Si3C2N6 [R-3c], (11-23) surface
functional: r2SCAN
specific surface energy: 0.19 J/m^2

Nb2CH2 [Fdd2, #43], (010) facet
functional: r2SCAN
specific surface energy: 1.43 J/m^2

KAu5Ga8 [P-3m1, #164], (0001) facet, a different cut
functional: r2SCAN
specific surface energy: 0.54 J/m^2

IrSb [P63/mmc], (21-30) surface
functional: r2SCAN
specific surface energy: 1.10 J/m^2